DFT results

diamond-cubic Ge in Fd-3m, As on Ge's site next to a vacancy of Ge, at the measured lattice, charge 0, spin 1/2, about Cs symmetry, nucleus: As with 3 Ge at 2.48 Å, part of the defect, 3.62 Å from the atom with the most spin by hybrid DFT (HSE06) (remark: probably depends on the cell's size; sensitive to the k-mesh; rough, as it's sensitive to the k-mesh; the isotropic part lacks core polarization; in a test radical the isotropic part was over 25% off the all-electron value) -> principal ⁷⁵As hyperfine value (smallest in size) -0.16 MHz, principal ⁷⁵As hyperfine value (middle in size) 1.63 MHz, principal ⁷⁵As hyperfine value (largest in size) 2.59 MHz